Calculated properties

When NbP (space group I41md) is calculated with RPBE, the heat of formation is -1.00 eV atom⁻¹. When NiTaO4 (space group Cmmm) is calculated with DFT (PBEsol) (remark: doubtful: it includes the strain energy of another functional's geometry), the heat of formation is -1.92 eV atom⁻¹.